DFT results

Ga13Al3 (P1) was studied in DFT-r2SCAN, where its distance between nearest gallium atoms equals 2.68 Å and its Ga–Al nearest-neighbor distance equals 2.72 Å.

C8H12I2 (C2/c) was studied in r2SCAN+rVV10, where its energy above the convex hull equals 140 meV atom⁻¹, its energy of cohesion equals 4.25 eV/atom, its ρ equals 2.36 g/cc and its heat of formation with spin-orbit effects included equals -0.034 eV/atom.

ZrMgNa2S4 (P2/m) was studied in r2SCAN + SOC, where its VB spin splitting equals 0.00 meV, its valence-band spin-splitting strength α_v equals 0.00 eV Å, its SOC-induced conduction-band spin splitting equals 0.00 meV and its k-linear conduction-band spin-splitting coefficient equals 0.00 eV Å.

Within DFT-r2SCAN, NiBiTe (Pmn2_1) is found to have a theoretical bandgap of 0.00 eV.

ordered Rb2AuSb0.5P0.5 (Amm2) was studied in r2SCAN+rVV10, where its energy above the convex hull equals 4 meV atom⁻¹, its energy of cohesion equals 2.72 eV/atom, its ρ equals 5.48 g/cc and its heat of formation with spin-orbit effects included equals -0.558 eV/atom.

Within DFT-r2SCAN, ordered K1.5Li0.5SeO3 (P-3m1) is found to have a conduction-band effective mass of 1.40 m_e.

TlNa2KCl4 (P2/m) was studied in DFT-HSE06, where its theoretical smallest valence-to-conduction band separation at the same k-point equals 4.83 eV, its bandgap calculated with spin–orbit coupling (SOC) equals 4.26 eV and its theoretical smallest direct gap including spin–orbit coupling (SOC) equals 4.59 eV.

Within DFT-r2SCAN, RuMnTa6 (I4/mmm) is found to have a magnitude of C_Q(Ru) of 44.6 MHz and a highest Ru NQR frequency of 13.4 MHz.

Bi3CsSe5 (Pnma) was studied in r2SCAN shifted to the HSE06 gap + SOC, where its refractive index n (λ → ∞) equals 3.69, its ε_inf equals 13.6, its refractive index at 589 nm equals 4.51, its long-wavelength birefringence equals 0.640, its optical anisotropy Δn (589 nm) equals 0.573 and its lowest photon energy with direct absorption coefficient α_dir ≥ 1 μm⁻¹ equals 1.04 eV.

Within DFT-r2SCAN, In3CuPd2Mg3 (P-62m) is found to have a number of 4d electrons per palladium atom in filled states of 9.5, a normalized first moment of the occupied Pd 4d projected density of states about E_F of -3.05 eV, a number of 3d electrons per copper atom in filled states of 9.7, a normalized first moment of the occupied Cu 3d projected density of states about E_F of -3.47 eV, a number of 5s electrons per indium atom in filled states of 1.4 and a normalized first moment of the occupied In 5s projected density of states about E_F of -5.73 eV.

Within DFT-HSE06, MoBa2O5 (Pna2_1) is found to have a theoretical smallest valence-to-conduction band separation at the same k-point of 4.20 eV and a bandgap calculated with spin–orbit coupling (SOC) of 4.16 eV.

Within r2SCAN+rVV10, C32H20CrF10O4P2 (P-1) is found to have a volume of 10.9 Å^3/atom.

MoAmO4Br (P-1) was studied in DFT-r2SCAN, where its number of 6d electrons per americium atom in filled states equals 1.2, its VBM-referenced center of mass of the occupied Am 6d partial DOS equals -4.03 eV, its number of 5f electrons per americium atom in filled states equals 6.2, its VBM-referenced center of mass of the occupied Am 5f partial DOS equals -0.61 eV, its number of 4d electrons per molybdenum atom in filled states equals 3.4 and its VBM-referenced center of mass of the occupied Mo 4d partial DOS equals -5.60 eV.

LaAgGeTe3 (P21/m) was studied in r2SCAN+rVV10, where its electric field gradient V_zz at Ge equals -5.59 ×10²¹ V/m², its EFG asymmetry (Ge) equals 0.27, its magnitude of C_Q(Ge) equals 26.5 MHz and its highest Ge NQR frequency equals 4.39 MHz.

GaY3Se6 (Cmc2_1) was studied in r2SCAN+rVV10, where its conduction-band effective mass equals 0.78 m_e.

Within r2SCAN+rVV10, mitrofanovite Pt3Te4 is found to have a shear modulus G of 34.9 GPa, a Young's modulus of elasticity of 88.9 GPa, a Poisson's ratio ν of 0.27, a ρ of 11 g/cc, a modulus of hydrostatic compression of 56.7 GPa and an A_U of 1.9.